Crystal  Space group  System  Method  Nearest-neighbour Li–S distance, charge state +1 [angstrom]
Ge4Se3S  P-1  interstitial Li, an ordered alloy  DD-RSH-CAM  2.33